First-principles data

Rb₂CuTaTe₄(011) surface (Fddd, No. 70) by DFT-r2SCAN -> surface energy per unit area 0.13 J/m^2
Al₂Te₄O₁₁(111) surface (Pc, No. 7) by DFT-r2SCAN (remark: perhaps lowered by a distortion) -> surface energy per unit area 0.62 J/m^2
CaNi₃(CO₃)₄(112̄3) surface (R32, No. 155) by r²SCAN+U -> surface energy per unit area 0.76 J/m^2
ErZnAsO(103) surface (P4/nmm, No. 129) by r²SCAN+rVV10 (remark: may be polar) -> surface energy per unit area 1.16 J/m^2
Mg₂C₃(201̄) surface (C2/m, No. 12) by DFT-r2SCAN -> surface energy per unit area 0.89 J/m^2
CuRh2Se4 (Fd-3m), (110) surface by r²SCAN+rVV10 -> surface energy per unit area 1.03 J/m^2
Ba2BiIrO6 (R-3), (10-11) surface by DFT-r2SCAN -> surface energy per unit area 0.58 J/m^2
Zn₃BeTe₄(100) surface (P4̄3m, No. 215) by DFT-r2SCAN -> surface energy per unit area 0.50 J/m^2
Ga₄Sb₃As(101) surface (I4̄2m, No. 121) by r²SCAN+rVV10 -> surface energy per unit area 0.84 J/m^2
Zr5Al3 (I4/mcm), (310) surface by DFT-r2SCAN -> surface energy per unit area 1.92 J/m^2
Ni₃S₂(101̄1) surface (R32, No. 155), no spin by DFT-r2SCAN -> surface energy per unit area 0.82 J/m^2
MnBe₂(101̄3) surface (P6₃/mmc, No. 194) by DFT-r2SCAN -> surface energy per unit area 2.73 J/m^2
Ta₂Cr₃Si(112̄1) surface (P6₃/mmc, No. 194), no spin by DFT-r2SCAN -> surface energy per unit area 3.41 J/m^2
Ca₂Pt₂Ag(101) surface (Immm, No. 71) by DFT-r2SCAN -> surface energy per unit area 1.03 J/m^2
TbB₂C₂(001) surface (P4/mbm, No. 127) by DFT-r2SCAN -> surface energy per unit area 1.80 J/m^2
LaEr₂Si₄(112) surface (Immm, No. 71) by DFT-r2SCAN -> surface energy per unit area 1.06 J/m^2
HfMoAl (Amm2), (001) surface by DFT-r2SCAN -> surface energy per unit area 2.26 J/m^2
CuInSnSe₄(103) surface (I4̄, No. 82) by DFT-r2SCAN (remark: may be polar) -> surface energy per unit area 0.48 J/m^2
TlGe₃SbTe₅(0001) surface (R3m, No. 160) by r²SCAN+rVV10 -> surface energy per unit area 0.35 J/m^2
Nb₄AlC₃ MAX phase(101̄1) surface by DFT-r2SCAN -> surface energy per unit area 2.37 J/m^2
AgCdAlTe₃(110) surface (I4̄2d, No. 122) by DFT-r2SCAN -> surface energy per unit area 0.30 J/m^2
Ag2InGaO4 (P-3m1), (10-10) surface by DFT-r2SCAN -> surface energy per unit area 0.67 J/m^2
Mg₂Hg(101) surface (Pnma, No. 62) by DFT-PBEsol -> surface energy per unit area 0.78 J/m^2
SrPrAl₃O₇(100) surface (Cmm2, No. 35) by DFT-r2SCAN -> surface energy per unit area 1.69 J/m^2